First-principles data

single Sb adatom at a type-A step edge (square microfacet) of Zn(0001)
functional: transition-state theory on RPBE with r²SCAN+rVV10's prefactor
remark: the same calculation in r2SCAN+rVV10 missed its lab check on barriers
per-path rate constant for hopping along the foot of the step at 25 °C: 13000 s⁻¹
per-path rate constant for hopping along the foot of the step at 100 °C: 600000 s⁻¹
per-path rate constant for hopping along the foot of the step at 250 °C: 4.8e+07 s⁻¹
per-path rate constant for hopping along the foot of the step at 400 °C: 5.5e+08 s⁻¹